{"formula": "VSr2GeO6", "sg": "Fm-3m, No. 225", "xc": "PBEsol+DMFT", "maximum long-time d-shell magnetic moment in the paramagnetic phase [Bohr magnetons]": 0.982, "largest unscreened (instantaneous) d-shell local moment [Bohr magnetons]": 1.536}
{"formula": "copper titanate", "sg": "Pnma, No. 62", "xc": "PBEsol+DMFT", "maximum long-time d-shell magnetic moment in the paramagnetic phase [Bohr magnetons]": 0.950, "largest unscreened (instantaneous) d-shell local moment [Bohr magnetons]": 0.985}
{"formula": "TiHfAs", "sg": "P-62m, No. 189", "xc": "PBEsol+DMFT", "maximum long-time d-shell magnetic moment in the paramagnetic phase [Bohr magnetons]": 0.215, "largest unscreened (instantaneous) d-shell local moment [Bohr magnetons]": 1.647, "quasiparticle mass enhancement": 1.160}
{"formula": "Ga2Ir2Fe2TaZr", "sg": "P-4m2, No. 115", "xc": "PBEsol+DMFT", "maximum long-time d-shell magnetic moment in the paramagnetic phase [Bohr magnetons]": 0.689, "largest unscreened (instantaneous) d-shell local moment [Bohr magnetons]": 1.794, "quasiparticle mass enhancement": 2.102}
{"formula": "LuFeSi", "sg": "Pnma", "xc": "PBEsol+DMFT", "maximum long-time d-shell magnetic moment in the paramagnetic phase [Bohr magnetons]": 0.439, "largest unscreened (instantaneous) d-shell local moment [Bohr magnetons]": 1.776, "quasiparticle mass enhancement": 1.407}
{"formula": "SnAuRhSc", "sg": "I-4m2, No. 119", "xc": "PBEsol+DMFT", "maximum long-time d-shell magnetic moment in the paramagnetic phase [Bohr magnetons]": 0.097, "largest unscreened (instantaneous) d-shell local moment [Bohr magnetons]": 1.137, "quasiparticle mass enhancement": 1.079}
{"formula": "hexagonal iron germanide", "case": "+0.8% uniaxial strain along [11-20]", "xc": "PBEsol+DMFT", "maximum long-time d-shell magnetic moment in the paramagnetic phase [Bohr magnetons]": 1.133, "largest unscreened (instantaneous) d-shell local moment [Bohr magnetons]": 1.961, "quasiparticle mass enhancement": 2.634}
{"formula": "MnCu2Pt2", "sg": "R-3m, No. 166", "xc": "PBEsol+DMFT", "remark": "not the ground state", "maximum long-time d-shell magnetic moment in the paramagnetic phase [Bohr magnetons]": 3.660, "largest unscreened (instantaneous) d-shell local moment [Bohr magnetons]": 3.795}
{"formula": "SnCoNi2", "sg": "F-43m, No. 216", "xc": "PBEsol+DMFT", "maximum long-time d-shell magnetic moment in the paramagnetic phase [Bohr magnetons]": 0.555, "largest unscreened (instantaneous) d-shell local moment [Bohr magnetons]": 1.452, "quasiparticle mass enhancement": 1.868}
{"formula": "Al2CoRu", "sg": "P4/mmm, No. 123", "xc": "PBEsol+DMFT", "maximum long-time d-shell magnetic moment in the paramagnetic phase [Bohr magnetons]": 0.155, "largest unscreened (instantaneous) d-shell local moment [Bohr magnetons]": 1.355, "quasiparticle mass enhancement": 1.321}
{"formula": "GaCr2N", "sg": "R3m, No. 160", "xc": "PBEsol+DMFT", "maximum long-time d-shell magnetic moment in the paramagnetic phase [Bohr magnetons]": 2.136, "largest unscreened (instantaneous) d-shell local moment [Bohr magnetons]": 2.780}
{"formula": "Ti2InAl", "sg": "P4/mmm", "xc": "PBEsol+DMFT", "maximum long-time d-shell magnetic moment in the paramagnetic phase [Bohr magnetons]": 0.308, "largest unscreened (instantaneous) d-shell local moment [Bohr magnetons]": 1.667, "quasiparticle mass enhancement": 1.331}
{"formula": "Ru2BaGe2", "sg": "Fddd, No. 70", "case": "+1.5% biaxial strain in the (010) plane", "xc": "PBEsol+DMFT", "maximum long-time d-shell magnetic moment in the paramagnetic phase [Bohr magnetons]": 0.067, "largest unscreened (instantaneous) d-shell local moment [Bohr magnetons]": 1.432, "quasiparticle mass enhancement": 1.132}
{"formula": "Zn2Mn", "sg": "P4/mmm, No. 123", "xc": "PBEsol+DMFT", "remark": "not the ground state", "maximum long-time d-shell magnetic moment in the paramagnetic phase [Bohr magnetons]": 2.724, "largest unscreened (instantaneous) d-shell local moment [Bohr magnetons]": 3.027}
{"formula": "NiCuDyGe2", "sg": "I-4m2, No. 119", "xc": "PBEsol+DMFT", "maximum long-time d-shell magnetic moment in the paramagnetic phase [Bohr magnetons]": 0.055, "largest unscreened (instantaneous) d-shell local moment [Bohr magnetons]": 0.968, "quasiparticle mass enhancement": 1.114}
{"formula": "AlAu2Ti", "sg": "P4/mmm, No. 123", "xc": "PBEsol+DMFT", "maximum long-time d-shell magnetic moment in the paramagnetic phase [Bohr magnetons]": 0.570, "largest unscreened (instantaneous) d-shell local moment [Bohr magnetons]": 1.720, "quasiparticle mass enhancement": 1.489}
{"formula": "MnPt3Fe4", "sg": "Pmmm, No. 47", "xc": "PBEsol+DMFT", "maximum long-time d-shell magnetic moment in the paramagnetic phase [Bohr magnetons]": 3.561, "largest unscreened (instantaneous) d-shell local moment [Bohr magnetons]": 3.729}
{"formula": "iron tetraboride", "sg": "Pnnm, No. 58", "xc": "PBEsol+DMFT", "maximum long-time d-shell magnetic moment in the paramagnetic phase [Bohr magnetons]": 0.161, "largest unscreened (instantaneous) d-shell local moment [Bohr magnetons]": 1.597, "quasiparticle mass enhancement": 1.175}
{"formula": "InFeMn6O2", "sg": "Fm-3m, No. 225", "case": "-2.4% biaxial strain in the (001) plane", "xc": "PBEsol+DMFT", "maximum long-time d-shell magnetic moment in the paramagnetic phase [Bohr magnetons]": 3.655, "largest unscreened (instantaneous) d-shell local moment [Bohr magnetons]": 3.790}
{"formula": "Sn5Mn12", "sg": "R32, No. 155", "case": "on the lattice of Mn12Ge5", "xc": "PBEsol+DMFT", "maximum long-time d-shell magnetic moment in the paramagnetic phase [Bohr magnetons]": 1.468, "largest unscreened (instantaneous) d-shell local moment [Bohr magnetons]": 2.359, "quasiparticle mass enhancement": 3.079}
{"formula": "PdPtFe6", "sg": "P-6m2", "xc": "PBEsol+DMFT", "maximum long-time d-shell magnetic moment in the paramagnetic phase [Bohr magnetons]": 2.394, "largest unscreened (instantaneous) d-shell local moment [Bohr magnetons]": 2.700}
{"formula": "C12H12Cl4N2Pd", "sg": "P-1", "xc": "PBEsol+DMFT", "maximum long-time d-shell magnetic moment in the paramagnetic phase [Bohr magnetons]": 0.022, "largest unscreened (instantaneous) d-shell local moment [Bohr magnetons]": 0.826}
{"formula": "Cr2YSi2", "sg": "I4/mmm, No. 139", "case": "-2% biaxial strain in the (001) plane", "xc": "PBEsol+DMFT", "maximum long-time d-shell magnetic moment in the paramagnetic phase [Bohr magnetons]": 1.046, "largest unscreened (instantaneous) d-shell local moment [Bohr magnetons]": 2.237, "quasiparticle mass enhancement": 2.080}
{"formula": "copper iron sulfide", "sg": "I-4, No. 82", "xc": "PBEsol+DMFT", "maximum long-time d-shell magnetic moment in the paramagnetic phase [Bohr magnetons]": 2.247, "largest unscreened (instantaneous) d-shell local moment [Bohr magnetons]": 2.678}
{"formula": "Fe3Co2Zn3", "sg": "R3m", "case": "at 3 GPa", "xc": "PBEsol+DMFT", "maximum long-time d-shell magnetic moment in the paramagnetic phase [Bohr magnetons]": 2.251, "largest unscreened (instantaneous) d-shell local moment [Bohr magnetons]": 2.559}
{"formula": "Ni2GeS4", "sg": "Fd-3m", "case": "+3% biaxial strain in the (001) plane, other dimensions held", "xc": "PBEsol+DMFT", "maximum long-time d-shell magnetic moment in the paramagnetic phase [Bohr magnetons]": 0.597, "largest unscreened (instantaneous) d-shell local moment [Bohr magnetons]": 1.197, "quasiparticle mass enhancement": 2.124}
{"formula": "AlNi2Y2", "sg": "Immm, No. 71", "xc": "PBEsol+DMFT", "maximum long-time d-shell magnetic moment in the paramagnetic phase [Bohr magnetons]": 0.057, "largest unscreened (instantaneous) d-shell local moment [Bohr magnetons]": 1.004, "quasiparticle mass enhancement": 1.148}
{"formula": "CuCoTi", "sg": "I4mm, No. 107", "case": "+2.4% biaxial strain in the (001) plane, other dimensions held", "xc": "PBEsol+DMFT", "maximum long-time d-shell magnetic moment in the paramagnetic phase [Bohr magnetons]": 0.432, "largest unscreened (instantaneous) d-shell local moment [Bohr magnetons]": 1.621, "quasiparticle mass enhancement": 1.568}
{"formula": "SnNiRe", "sg": "F-43m, No. 216", "xc": "PBEsol+DMFT", "maximum long-time d-shell magnetic moment in the paramagnetic phase [Bohr magnetons]": 0.123, "largest unscreened (instantaneous) d-shell local moment [Bohr magnetons]": 1.026, "quasiparticle mass enhancement": 1.083}
{"formula": "CrLaCl2F4", "sg": "I4/mmm, No. 139", "xc": "PBEsol+DMFT", "maximum long-time d-shell magnetic moment in the paramagnetic phase [Bohr magnetons]": 2.953, "largest unscreened (instantaneous) d-shell local moment [Bohr magnetons]": 3.060}
{"formula": "BiMoN3", "sg": "Ama2", "case": "-2% uniaxial strain along [100]", "xc": "PBEsol+DMFT", "maximum long-time d-shell magnetic moment in the paramagnetic phase [Bohr magnetons]": 0.019, "largest unscreened (instantaneous) d-shell local moment [Bohr magnetons]": 1.645}
{"formula": "In4Fe3", "sg": "C2/m, No. 12", "xc": "PBEsol+DMFT", "maximum long-time d-shell magnetic moment in the paramagnetic phase [Bohr magnetons]": 2.130, "largest unscreened (instantaneous) d-shell local moment [Bohr magnetons]": 2.453}